DFT results

Within PET-OMat-S (machine-learned potential), Ni$_2$OS (R$\bar{3}$m, #166) is found to have a G$_{VRH}$ of 61.38 GPa, an E$_{VRH}$ of 159.2 GPa, an elastic tensor component C$_{11}$ of 199.7 GPa, an elastic tensor component C$_{12}$ of 107.8 GPa, an elastic tensor component C$_{13}$ of 81.55 GPa and an elastic tensor component C$_{33}$ of 231.4 GPa.
Within MACE-MPA-0 (machine-learned potential), Cu2InGaO4 (P-3m1) is found to have a G$_{VRH}$ of 43.81 GPa, an E$_{VRH}$ of 118.1 GPa, an elastic tensor component C$_{11}$ of 176.9 GPa, an elastic tensor component C$_{12}$ of 83.61 GPa, an elastic tensor component C$_{13}$ of 87.23 GPa and an elastic tensor component C$_{33}$ of 336.9 GPa.
Experimentally, Fe (Im-3m) has a shear modulus of 82 GPa (polycrystal, electrolytic), a Young's modulus of 210 GPa (99% Fe) and a Poisson's ratio of 0.291 (treated as isotropic solid). Fe (Fm$\bar{3}$m, #225) was studied in MACE-MPA-0 (machine-learned potential), where its G$_{VRH}$ equals 75.63 GPa, its E$_{VRH}$ equals 162.5 GPa, its elastic tensor component C$_{11}$ equals 114.0 GPa, its elastic tensor component C$_{12}$ equals 38.42 GPa, its elastic tensor component C$_{44}$ equals 120.0 GPa and its Poisson's ratio (Voigt–Reuss–Hill average) equals 0.074.
Ge$_2$ZrTiO$_6$ (R3m, #160) was studied in MACE-MPA-0 (machine-learned potential), where its G$_{VRH}$ equals 29.91 GPa, its E$_{VRH}$ equals 80.98 GPa, its energy relative to the Pmm2 phase equals -105.8 meV/atom, its Poisson's ratio (Voigt–Reuss–Hill average) equals 0.354, its polycrystalline longitudinal elastic wave velocity v$_l$ equals 5.417 km s⁻¹ and its speed of sound (shear waves, polycrystal) equals 2.576 km s⁻¹.
Within MACE-MPA-0 (machine-learned potential), VTaCSi (R3m, #160) is found to have a G$_{VRH}$ of 47.16 GPa, an E$_{VRH}$ of 129.9 GPa, an elastic tensor component C$_{11}$ of 276.0 GPa, an elastic tensor component C$_{12}$ of 123.7 GPa, an elastic tensor component C$_{13}$ of 135.1 GPa and an elastic tensor component C$_{33}$ of 246.0 GPa.
IrWO5 (Amm2) was studied in MACE-MPA-0 (machine-learned potential), where its G$_{VRH}$ equals 54.46 GPa, its E$_{VRH}$ equals 146.7 GPa, its Poisson's ratio (Voigt–Reuss–Hill average) equals 0.347, its polycrystalline longitudinal elastic wave velocity v$_l$ equals 5.416 km s⁻¹, its speed of sound (shear waves, polycrystal) equals 2.624 km s⁻¹ and its Θ$_D$ (elastic) equals 367.1 K.
Rb$_4$HgP$_2$ (R$\bar{3}$m, #166) was studied in PET-OMAD-S (machine-learned potential), where its G$_{VRH}$ equals 6.74 GPa, its E$_{VRH}$ equals 17.68 GPa, its elastic tensor component C$_{11}$ equals 26.18 GPa, its elastic tensor component C$_{12}$ equals 10.44 GPa, its elastic tensor component C$_{13}$ equals 7.87 GPa and its elastic tensor component C$_{33}$ equals 36.62 GPa.
Mg2PCl (P-6m2) was studied in PET-OMat-S (machine-learned potential), where its G$_{VRH}$ equals 16.14 GPa, its E$_{VRH}$ equals 43.67 GPa and its Poisson's ratio (Voigt–Reuss–Hill average) equals 0.353.
Ca$_5$Cl$_2$Br$_8$ (P4/n, #85) (in the unit cell of Sr$_5$Cl$_2$Br$_8$) was studied in PBEsol, where its G$_{VRH}$ equals 8.38 GPa, its E$_{VRH}$ equals 21.49 GPa, its elastic tensor component C$_{11}$ equals 34.11 GPa, its elastic tensor component C$_{12}$ equals 8.15 GPa and its elastic tensor component C$_{13}$ equals 6.80 GPa.
Hf$_3$InN$_4$ (Pm$\bar{3}$m, #221) was studied in r²SCAN, where its G$_{VRH}$ equals 126.8 GPa, its E$_{VRH}$ equals 323.8 GPa, its elastic tensor component C$_{11}$ equals 482.5 GPa, its elastic tensor component C$_{12}$ equals 121.1 GPa, its elastic tensor component C$_{44}$ equals 99.72 GPa and its Poisson's ratio (Voigt–Reuss–Hill average) equals 0.277.
NaLaTe2 (R-3m) was studied in MACE-MPA-0+D3(BJ) (machine-learned potential), where its G$_{VRH}$ equals 18.29 GPa, its E$_{VRH}$ equals 45.15 GPa, its elastic tensor component C$_{11}$ equals 60.63 GPa, its elastic tensor component C$_{12}$ equals 16.91 GPa, its elastic tensor component C$_{13}$ equals 16.84 GPa and its elastic tensor component C$_{33}$ equals 38.20 GPa.
Within MACE-MPA-0 (machine-learned potential), FeNiGe2O6 (R-3) (remark: not the ground state) is found to have a G$_{VRH}$ of 45.48 GPa, an E$_{VRH}$ of 120.6 GPa, an elastic tensor component C$_{11}$ of 297.2 GPa, an elastic tensor component C$_{12}$ of 112.5 GPa, an elastic tensor component C$_{13}$ of 42.81 GPa and an elastic tensor component C$_{33}$ of 143.3 GPa.
Within PBE, CuAu-I ordered InGaAs$_2$ (P$\bar{4}$m2, #115) is found to have a G$_{VRH}$ of 30.93 GPa, an E$_{VRH}$ of 77.83 GPa, an energy relative to the Amm2 phase of 2.90 meV/atom, a Poisson's ratio (Voigt–Reuss–Hill average) of 0.258, a Vickers hardness H$_V$ from an empirical formula of 4.670 GPa and a polycrystalline longitudinal elastic wave velocity v$_l$ of 4.263 km s⁻¹.
Within PET-OMAD-S (machine-learned potential), Mg$_3$Hg$_2$ZnSe$_6$ (P3m1, #156) is found to have a G$_{VRH}$ of 12.94 GPa, an E$_{VRH}$ of 35.70 GPa, an elastic tensor component C$_{11}$ of 67.49 GPa, an elastic tensor component C$_{12}$ of 42.93 GPa, an elastic tensor component C$_{13}$ of 36.40 GPa and an elastic tensor component C$_{33}$ of 76.89 GPa.
Ga6P3As2Sb (P3m1) was studied in GFN1-xTB (tight binding), where its G$_{VRH}$ equals 28.91 GPa, its E$_{VRH}$ equals 75.20 GPa, its elastic tensor component C$_{11}$ equals 102.4 GPa, its elastic tensor component C$_{12}$ equals 50.33 GPa, its elastic tensor component C$_{13}$ equals 31.84 GPa and its elastic tensor component C$_{33}$ equals 133.2 GPa.
Experimentally, MgO (Fm-3m) has a shear modulus of 130 GPa (periclase, 298 K), a Young's modulus of 300 GPa (cubic, polycrystal, 293 K), a C11 of 286 GPa (single crystal, 298 K, adiabatic), a C12 of 95 GPa (cubic, single crystal, 298 K) and a C44 of 157.1 GPa (cubic, single crystal). MgO was studied in PBEsol, where its G$_{VRH}$ equals 127.6 GPa, its E$_{VRH}$ equals 302.8 GPa, its elastic tensor component C$_{11}$ equals 300.1 GPa, its elastic tensor component C$_{12}$ equals 91.66 GPa and its elastic tensor component C$_{44}$ equals 146.0 GPa.
AsGaB$_2$N$_4$ (Pm, #6) was studied in MACE-MPA-0 (machine-learned potential), where its G$_{VRH}$ equals 70.84 GPa, its E$_{VRH}$ equals 188.0 GPa, its Poisson's ratio (Voigt–Reuss–Hill average) equals 0.327, its polycrystalline longitudinal elastic wave velocity v$_l$ equals 7.399 km s⁻¹, its speed of sound (shear waves, polycrystal) equals 3.752 km s⁻¹ and its Θ$_D$ (elastic) equals 598.2 K.
SnSSe (R3m, #160) was studied in PET-OMat-S (machine-learned potential), where its G$_{VRH}$ equals 23.83 GPa, its E$_{VRH}$ equals 58.20 GPa, its elastic tensor component C$_{11}$ equals 68.91 GPa, its elastic tensor component C$_{12}$ equals 19.01 GPa, its elastic tensor component C$_{13}$ equals 15.01 GPa and its elastic tensor component C$_{33}$ equals 77.24 GPa.
Within PET-MAD-S 1.6 (machine-learned potential), CuNb (Cmcm, #63) is found to have a G$_{VRH}$ of 43.04 GPa, an E$_{VRH}$ of 118.8 GPa, a Poisson's ratio (Voigt–Reuss–Hill average) of 0.380, a polycrystalline longitudinal elastic wave velocity v$_l$ of 5.033 km s⁻¹, a speed of sound (shear waves, polycrystal) of 2.216 km s⁻¹ and a Θ$_D$ (elastic) of 303.2 K.
SnGe (P6$_3$mc, #186) was studied in r²SCAN, where its G$_{VRH}$ equals 35.21 GPa, its E$_{VRH}$ equals 86.99 GPa, its elastic tensor component C$_{11}$ equals 106.2 GPa, its elastic tensor component C$_{12}$ equals 33.60 GPa, its elastic tensor component C$_{13}$ equals 22.20 GPa and its elastic tensor component C$_{33}$ equals 124.8 GPa.
Within PBEsol, KYS$_2$ (R$\bar{3}$m, #166) is found to have a G$_{VRH}$ of 30.08 GPa, an E$_{VRH}$ of 74.37 GPa, an elastic tensor component C$_{11}$ of 96.50 GPa, an elastic tensor component C$_{12}$ of 25.85 GPa and an elastic tensor component C$_{13}$ of 25.77 GPa.
Within PBE, SrHgPI (Pmm2) is found to have a G$_{VRH}$ of 12.77 GPa, an E$_{VRH}$ of 31.97 GPa, a Poisson's ratio (Voigt–Reuss–Hill average) of 0.252, a polycrystalline longitudinal elastic wave velocity v$_l$ of 2.721 km s⁻¹ and a speed of sound (shear waves, polycrystal) of 1.567 km s⁻¹.
Within PET-OMat-S (machine-learned potential), NaKH$_2$S$_2$ (Pccm, #49) (remark: doubtful: it relaxed to a cell whose proportions differ from the given one's by over 8%) is found to have a G$_{VRH}$ of 5.47 GPa, an E$_{VRH}$ of 14.02 GPa, a Poisson's ratio (Voigt–Reuss–Hill average) of 0.282, a polycrystalline longitudinal elastic wave velocity v$_l$ of 3.626 km s⁻¹, a speed of sound (shear waves, polycrystal) of 1.997 km s⁻¹ and a Θ$_D$ (elastic) of 224.0 K.
Within SevenNet-0+D3(BJ) (machine-learned potential), HfZrSe$_4$ (I$\bar{4}$m2, #119) is found to have a G$_{VRH}$ of 23.51 GPa, an E$_{VRH}$ of 59.00 GPa, an elastic tensor component C$_{11}$ of 141.3 GPa, an elastic tensor component C$_{12}$ of 28.33 GPa, an elastic tensor component C$_{13}$ of 15.27 GPa and an elastic tensor component C$_{33}$ of 36.60 GPa.